DFT results

When the gas-phase dissociative electron attachment e⁻ + AlFCl2 → AlFCl⁻ + Cl is calculated with r²SCAN-D4//ωB97X-D3(BJ) (remark: not checked against measurements), the thermochemical threshold at 0 K is 2.93 eV.